DFT results

Compound  Functional  Remark  Result
amorphous Al16Hf12.3W5.8O65.9  r2SCAN with HSE06's shift  a learned potential made the glass  calculated E_Tauc 4.07 eV; real part of the refractive index at 633 nm 1.940
amorphous Si20.5B11.1Al4.3O64.1  r2SCAN with HSE06's shift  a learned potential made the glass  calculated E_Tauc 7.60 eV; real part of the refractive index at 633 nm 1.455
amorphous Si19.8K11.5B5.5P2.8O60.5  r2SCAN with HSE06's shift  a learned potential made the glass  calculated E_Tauc 6.57 eV; real part of the refractive index at 633 nm 1.481
amorphous Ga17.4Si10.2W6.5O65.9  r2SCAN with HSE06's shift  a learned potential made the glass  calculated E_Tauc 4.54 eV; real part of the refractive index at 633 nm 1.721
amorphous Si23.4Mg16.3O54.9N5.4  r2SCAN with HSE06's shift  a learned potential made the glass  calculated E_Tauc 5.82 eV; real part of the refractive index at 633 nm 1.616
amorphous Ba10Pb10Te20O60  r2SCAN with HSE06's shift  a learned potential made the glass  calculated E_Tauc 3.67 eV; real part of the refractive index at 633 nm 2.032
amorphous silicon-tellurium-sulfur (12 at.% Si, 50 at.% Te and 38 at.% S)  r2SCAN with HSE06's shift  a learned potential made the glass; this method failed a lab check: Tauc gap, between like materials  calculated E_Tauc 0.812 eV
amorphous Zn32.6W7.1Si2.1O58.2  r2SCAN with HSE06's shift  a learned potential made the glass  calculated E_Tauc 3.68 eV; real part of the refractive index at 633 nm 1.972